Computed values

Compound, System, Method, Remark, Result
gas-phase reaction Sn(hmds)2 + NH3 → Sn(NH2)(hmds) + SiMe3(NHSiMe3), hmds: bis(trimethylsilyl)amido, transition-state theory on ωB97M-V//PBE0-D3(BJ), not checked against measurements; the barrier from the reactants' complex may be much higher, log10 of the reaction frequency per molecule (s⁻¹) in 100 Pa of co-reactant at 200 °C 0.5; log10 of the reaction frequency per molecule (s⁻¹) in 100 Pa of co-reactant at 300 °C 0.8; log10 of the reaction frequency per molecule (s⁻¹) in 100 Pa of co-reactant at 400 °C 1.0
the gas-phase reaction Rh(tfac)3 + H2 → RhH(tfac)2 + Htfac, tfac: trifluoroacetylacetonato, transition-state theory on r²SCAN-D4//PBE0-D3(BJ), not checked against measurements; oxidative addition wasn't searched, log10 of the reaction frequency per molecule (s⁻¹) in 100 Pa of co-reactant at 200 °C -12.5; log10 of the reaction frequency per molecule (s⁻¹) in 100 Pa of co-reactant at 300 °C -9.5; log10 of the reaction frequency per molecule (s⁻¹) in 100 Pa of co-reactant at 400 °C -7.4
the gas-phase reaction BCl3 + NH3 → BCl2(NH2) + HCl, -, transition-state theory on r²SCAN-D4//PBE0-D3(BJ), not checked against measurements; the barrier from the reactants' complex may be much higher, log10 of the reaction frequency per molecule (s⁻¹) in 100 Pa of co-reactant at 200 °C 2.1; log10 of the reaction frequency per molecule (s⁻¹) in 100 Pa of co-reactant at 300 °C 2.2; log10 of the reaction frequency per molecule (s⁻¹) in 100 Pa of co-reactant at 400 °C 2.4
gas-phase reaction Al(acac)3 + H2O → Al(OH)(acac)2 + Hacac, acac: acetylacetonato, transition-state theory on ωB97M-V, not checked against measurements; the barrier from the reactants' complex may be much higher, log10 of the reaction frequency per molecule (s⁻¹) in 100 Pa of co-reactant at 200 °C -7.0; log10 of the reaction frequency per molecule (s⁻¹) in 100 Pa of co-reactant at 300 °C -5.4; log10 of the reaction frequency per molecule (s⁻¹) in 100 Pa of co-reactant at 400 °C -4.2
the gas-phase reaction Sr(Me-amd)2 + H2O → Sr(OH)(Me-amd) + HMe-amd, "Me-amd: N,N'-dimethylacetamidinato", transition-state theory on ωB97M(2)//PBE0-D3(BJ), not checked against measurements; the saddle lies below the separated products; the reactants first form a complex; the barrier from the reactants' complex may be much higher, log10 of the reaction frequency per molecule (s⁻¹) in 100 Pa of co-reactant at 200 °C 5.4; log10 of the reaction frequency per molecule (s⁻¹) in 100 Pa of co-reactant at 300 °C 6.1; log10 of the reaction frequency per molecule (s⁻¹) in 100 Pa of co-reactant at 400 °C 6.6
gas-phase reaction In(OEt)3 + NH3 → In(NH2)(OEt)2 + EtOH, -, transition-state theory on PBE0-D3(BJ), not checked against measurements; the saddle lies below the separated products; the reactants first form a complex; the barrier from the reactants' complex may be much higher, log10 of the reaction frequency per molecule (s⁻¹) in 100 Pa of co-reactant at 200 °C 6.6; log10 of the reaction frequency per molecule (s⁻¹) in 100 Pa of co-reactant at 300 °C 5.9; log10 of the reaction frequency per molecule (s⁻¹) in 100 Pa of co-reactant at 400 °C 5.3
gas-phase reaction FeCp2 + H2O → FeCp(OH) + CpH, -, transition-state theory on r²SCAN-D4//PBE0-D3(BJ), not checked against measurements; the products need a change of spin; the barrier from the reactants' complex may be much higher, log10 of the reaction frequency per molecule (s⁻¹) in 100 Pa of co-reactant at 200 °C -15.5; log10 of the reaction frequency per molecule (s⁻¹) in 100 Pa of co-reactant at 300 °C -12.0; log10 of the reaction frequency per molecule (s⁻¹) in 100 Pa of co-reactant at 400 °C -9.5
gas-phase reaction SiH3(NiPr2) + H2O → SiH2(NiPr2)(OH) + H2, -, transition-state theory on ωB97M-V//PBE0-D3(BJ), not checked against measurements; the barrier from the reactants' complex may be much higher, log10 of the reaction frequency per molecule (s⁻¹) in 100 Pa of co-reactant at 200 °C -13.1; log10 of the reaction frequency per molecule (s⁻¹) in 100 Pa of co-reactant at 300 °C -10.6; log10 of the reaction frequency per molecule (s⁻¹) in 100 Pa of co-reactant at 400 °C -8.7
the gas-phase reaction RuI3 + NH3 → RuI2(NH2) + HI, -, transition-state theory on CCSD(T)//PBE0-D3(BJ), not checked against measurements; the saddle lies below the separated products; the program warned about an electronic state; the products need a change of spin; the barrier from the reactants' complex may be much higher, log10 of the reaction frequency per molecule (s⁻¹) in 100 Pa of co-reactant at 200 °C -4.1; log10 of the reaction frequency per molecule (s⁻¹) in 100 Pa of co-reactant at 300 °C -2.8; log10 of the reaction frequency per molecule (s⁻¹) in 100 Pa of co-reactant at 400 °C -1.8
gas-phase reaction AlH3(NMe3) + H2O → AlH2(OH)(NMe3) + H2, -, transition-state theory on ωB97M-V//PBE0-D3(BJ), not checked against measurements; the barrier from the reactants' complex may be much higher, log10 of the reaction frequency per molecule (s⁻¹) in 100 Pa of co-reactant at 200 °C -0.7; log10 of the reaction frequency per molecule (s⁻¹) in 100 Pa of co-reactant at 300 °C 0.0; log10 of the reaction frequency per molecule (s⁻¹) in 100 Pa of co-reactant at 400 °C 0.4
the gas-phase reaction Se(NMe2)2 + NH3 → Se(NH2)(NMe2) + HNMe2, -, transition-state theory on ωB97M(2)//ωB97M-V, not checked against measurements; the barrier from the reactants' complex may be much higher, log10 of the reaction frequency per molecule (s⁻¹) in 100 Pa of co-reactant at 200 °C -13.6; log10 of the reaction frequency per molecule (s⁻¹) in 100 Pa of co-reactant at 300 °C -10.9; log10 of the reaction frequency per molecule (s⁻¹) in 100 Pa of co-reactant at 400 °C -8.9
gas-phase reaction In(NEt2)3 + H2O → In(NEt2)2(OH) + HNEt2, -, transition-state theory on PBE0-D3(BJ), not checked against measurements; the saddle lies below the separated products; the reactants first form a complex; the barrier from the reactants' complex may be much higher, log10 of the reaction frequency per molecule (s⁻¹) in 100 Pa of co-reactant at 300 °C 6.2; log10 of the reaction frequency per molecule (s⁻¹) in 100 Pa of co-reactant at 400 °C 5.6
gas-phase reaction SiMe2(OMe)2 + H2O → SiMe(OH)(OMe)2 + CH4, -, transition-state theory on ωB97M-V//PBE0-D3(BJ), not checked against measurements; the barrier from the reactants' complex may be much higher, log10 of the reaction frequency per molecule (s⁻¹) in 100 Pa of co-reactant at 200 °C -17.7; log10 of the reaction frequency per molecule (s⁻¹) in 100 Pa of co-reactant at 300 °C -14.3; log10 of the reaction frequency per molecule (s⁻¹) in 100 Pa of co-reactant at 400 °C -11.9
gas-phase reaction Ca(dmap)2 + H2O → Ca(OH)(dmap) + Hdmap, dmap: 1-dimethylamino-2-propoxo, transition-state theory on PBE0-D3(BJ), not checked against measurements; the saddle lies below the separated products; the reactants first form a complex; the barrier from the reactants' complex may be much higher, log10 of the reaction frequency per molecule (s⁻¹) in 100 Pa of co-reactant at 200 °C 3.6; log10 of the reaction frequency per molecule (s⁻¹) in 100 Pa of co-reactant at 300 °C 4.5; log10 of the reaction frequency per molecule (s⁻¹) in 100 Pa of co-reactant at 400 °C 5.2
the gas-phase reaction HfF4 + H2O → HfF3(OH) + HF, -, transition-state theory on ωB97M(2)//PBE0-D3(BJ), not checked against measurements; the saddle lies below the separated products; the barrier from the reactants' complex may be much higher, log10 of the reaction frequency per molecule (s⁻¹) in 100 Pa of co-reactant at 200 °C 2.9; log10 of the reaction frequency per molecule (s⁻¹) in 100 Pa of co-reactant at 300 °C 3.0; log10 of the reaction frequency per molecule (s⁻¹) in 100 Pa of co-reactant at 400 °C 3.1
the gas-phase reaction ZrF4 + H2O → ZrF3(OH) + HF, -, transition-state theory on PBE0-D3(BJ), not checked against measurements; the saddle lies below the separated products; the barrier from the reactants' complex may be much higher, log10 of the reaction frequency per molecule (s⁻¹) in 100 Pa of co-reactant at 200 °C 2.5; log10 of the reaction frequency per molecule (s⁻¹) in 100 Pa of co-reactant at 300 °C 2.6; log10 of the reaction frequency per molecule (s⁻¹) in 100 Pa of co-reactant at 400 °C 2.7
gas-phase reaction Te(OMe)2 + H2O → Te(OH)(OMe) + MeOH, -, transition-state theory on PBE0-D3(BJ), not checked against measurements; the barrier from the reactants' complex may be much higher, log10 of the reaction frequency per molecule (s⁻¹) in 100 Pa of co-reactant at 200 °C -2.9; log10 of the reaction frequency per molecule (s⁻¹) in 100 Pa of co-reactant at 300 °C -2.0; log10 of the reaction frequency per molecule (s⁻¹) in 100 Pa of co-reactant at 400 °C -1.4
the gas-phase reaction Ir(acac)(CO)2 + H2 → IrH(CO)2 + Hacac, acac: acetylacetonato, transition-state theory on CCSD(T)//PBE0-D3(BJ), not checked against measurements; the saddle lies below the separated products; oxidative addition wasn't searched, log10 of the reaction frequency per molecule (s⁻¹) in 100 Pa of co-reactant at 200 °C -10.3; log10 of the reaction frequency per molecule (s⁻¹) in 100 Pa of co-reactant at 300 °C -7.7; log10 of the reaction frequency per molecule (s⁻¹) in 100 Pa of co-reactant at 400 °C -5.9
gas-phase reaction Ir(EtCp)(cod) + HF → IrF(cod) + EtCpH, "cod: 1,5-cyclooctadiene", transition-state theory on r²SCAN-D4//PBE0-D3(BJ), not checked against measurements; the saddle lies below the separated products; the barrier from the reactants' complex may be much higher, log10 of the reaction frequency per molecule (s⁻¹) in 100 Pa of co-reactant at 200 °C -7.8; log10 of the reaction frequency per molecule (s⁻¹) in 100 Pa of co-reactant at 300 °C -4.7; log10 of the reaction frequency per molecule (s⁻¹) in 100 Pa of co-reactant at 400 °C -2.5
gas-phase reaction Mo(OMe)6 + NH3 → Mo(NH2)(OMe)5 + MeOH, -, transition-state theory on CCSD(T)//PBE0-D3(BJ), not checked against measurements; the barrier from the reactants' complex may be much higher, log10 of the reaction frequency per molecule (s⁻¹) in 100 Pa of co-reactant at 200 °C -7.9; log10 of the reaction frequency per molecule (s⁻¹) in 100 Pa of co-reactant at 300 °C -6.2; log10 of the reaction frequency per molecule (s⁻¹) in 100 Pa of co-reactant at 400 °C -5.0
the gas-phase reaction AlI3 + H2O → AlI2(OH) + HI, -, transition-state theory on ωB97M-V//PBE0-D3(BJ), not checked against measurements; the saddle lies below the separated products; the reactants first form a complex; the barrier from the reactants' complex may be much higher, log10 of the reaction frequency per molecule (s⁻¹) in 100 Pa of co-reactant at 200 °C 4.0; log10 of the reaction frequency per molecule (s⁻¹) in 100 Pa of co-reactant at 300 °C 3.9; log10 of the reaction frequency per molecule (s⁻¹) in 100 Pa of co-reactant at 400 °C 3.9
gas-phase reaction GaI3 + H2S → GaI2(SH) + HI, -, transition-state theory on r²SCAN-D4//PBE0-D3(BJ), not checked against measurements; the saddle lies below the separated products; the barrier from the reactants' complex may be much higher, log10 of the reaction frequency per molecule (s⁻¹) in 100 Pa of co-reactant at 200 °C 0.2; log10 of the reaction frequency per molecule (s⁻¹) in 100 Pa of co-reactant at 300 °C 0.7; log10 of the reaction frequency per molecule (s⁻¹) in 100 Pa of co-reactant at 400 °C 1.0
gas-phase reaction Co(acac)3 + HF → CoF(acac)2 + Hacac, acac: acetylacetonato, transition-state theory on PBE0-D3(BJ), not checked against measurements; the products need a change of spin; the barrier from the reactants' complex may be much higher, log10 of the reaction frequency per molecule (s⁻¹) in 100 Pa of co-reactant at 200 °C -6.4; log10 of the reaction frequency per molecule (s⁻¹) in 100 Pa of co-reactant at 300 °C -4.6; log10 of the reaction frequency per molecule (s⁻¹) in 100 Pa of co-reactant at 400 °C -3.3
gas-phase reaction Cr(hfac)3 + H2O → Cr(OH)(hfac)2 + Hhfac, hfac: hexafluoroacetylacetonato, transition-state theory on PBE0-D3(BJ), not checked against measurements; the saddle lies below the separated products; the barrier from the reactants' complex may be much higher, log10 of the reaction frequency per molecule (s⁻¹) in 100 Pa of co-reactant at 200 °C -8.2; log10 of the reaction frequency per molecule (s⁻¹) in 100 Pa of co-reactant at 300 °C -6.3; log10 of the reaction frequency per molecule (s⁻¹) in 100 Pa of co-reactant at 400 °C -4.9